Computed values

Q: What does RPBE//r2SCAN+rVV10 give for a full inhibitor layer of pyridine (bound by pyridine → pyridine*) on OH-terminated disordered RuO₂ layer on Ru(0001) at 3.8 OH/nm², modelling native ruthenium oxide (A = 1.57 nm², θ = 1.9 molecules nm⁻²) (remark: r2SCAN+rVV10 missed its lab check on layers' densities and losses; its electronic state is in doubt; one more molecule would fit; one patch of a glass that a learned potential made)?
A: The layer-averaged reaction energy per molecule is -0.09 eV.

Task: estimate the rev-vdW-DF2//r2SCAN+rVV10 result for a full inhibitor layer of (dimethylamino)dimethyl(3,3,3-trifluoropropyl)silane (bound by SiMe2(C2H4CF3)(NMe2) → SiC7H15NF3* + ½ H2) on TiN (100), bare (A = 1.78 nm², θ = 1.7 molecules nm⁻²) (remark: r2SCAN+rVV10 missed its lab check on layers' densities and losses; this layer may not form).
Answer: layer-averaged reaction energy per molecule -0.75 eV

Task: estimate the HSE06-D3(BJ)//r2SCAN+rVV10 result for a full inhibitor layer of ethanol (bound by EtOH + OH* → C2H5O* + H2O) on w-CoO(0001) with a bridging OH density of 5.7 × 10¹⁴ cm⁻² (Co native oxide model) (A = 1.40 nm², θ = 5.7 molecules nm⁻²) (remark: r2SCAN+rVV10 missed its lab check on layers' densities and losses).
Answer: layer-averaged reaction energy per molecule -0.03 eV

Q: What does optB88-vdW//r2SCAN+rVV10 give for a full inhibitor layer of butanethiol (bound by BuSH → C4H9S* + H*, opening a bond of the surface) on Si0.5Ge0.5(100), with OH on each dimer's Si and H on its Ge, on alternate sides of the row (1.22 nm² cell, 1.6 molecules per nm²) (remark: r2SCAN+rVV10 missed its lab check on layers' densities and losses; one more molecule would fit; this layer may not form)?
A: The layer-averaged reaction energy per molecule is -1.03 eV.

Task: estimate the r2SCAN+rVV10 result for a full inhibitor layer of diethyl disulfide (bound by Et2S2 → 2 C2H5S*) on clean (111) facet of Cu (A = 1.48 nm², θ = 2.7 molecules nm⁻²) (remark: this method missed its lab check on layers' densities and losses).
Answer: layer-averaged reaction energy per molecule -2.92 eV

Q: What does optB88-vdW//r2SCAN+rVV10 give for a full inhibitor layer of 1-octanethiol (bound by OctSH + OH* → C8H17S* + H2O) on amorphous HfO₂ surface with an OH density of 6.7 nm⁻² (A = 1.19 nm², θ = 4.2 molecules nm⁻²) (remark: r2SCAN+rVV10 missed its lab check on layers' densities and losses; one patch of a glass that a learned potential made; the full layer is unfavourable at 200 °C and 100 Pa)?
A: The layer-averaged reaction energy per molecule is -0.43 eV.

Task: estimate the r2SCAN+rVV10 result for a full inhibitor layer of aniline (bound by aniline → C6H6N* + ½ H2) on bare W(110) (1.48 nm² cell, 2.7 molecules per nm²) (remark: this method missed its lab check on layers' densities and losses).
Answer: layer-averaged reaction energy per molecule -2.66 eV

Q: What does optB88-vdW//r2SCAN+rVV10 give for a full inhibitor layer of (dimethylamino)dimethyl(3,3,3-trifluoropropyl)silane (bound by SiMe2(C2H4CF3)(NMe2) → SiC7H15NF3* + ½ H2) on bare Mo(110) (1.54 nm² cell, 2.0 molecules per nm²) (remark: r2SCAN+rVV10 missed its lab check on layers' densities and losses)?
A: The layer-averaged reaction energy per molecule is -1.39 eV.

Task: estimate the optB88-vdW//r2SCAN+rVV10 result for a full inhibitor layer of (tert-butyl)(dimethylamino)dimethylsilane (bound by SiMe2(tBu)(NMe2) → SiC8H20N* + ½ H2) on clean (0001) facet of Ru (A = 1.57 nm², θ = 1.9 molecules nm⁻²) (remark: r2SCAN+rVV10 missed its lab check on layers' densities and losses).
Answer: layer-averaged reaction energy per molecule -1.19 eV

Q: What does optB88-vdW//r2SCAN+rVV10 give for a full inhibitor layer of butanethiol (bound by BuSH + OH* → C4H9S* + H2O) on GaN(0001) with 0.75 ML OH + 0.25 ML H₂O on the surface Ga atoms (A = 1.05 nm², θ = 2.9 molecules nm⁻²) (remark: r2SCAN+rVV10 missed its lab check on layers' densities and losses; another form might fill its gaps; the slab has a lower form; this layer may not form)?
A: The layer-averaged reaction energy per molecule is -0.15 eV.